Calculated properties

## bcc indium
PBEsol results
density of states within about 0.2 eV of the Fermi energy: 0.469 states/eV per atom
Fermi-surface average of v_F: 14.49 10⁵ m/s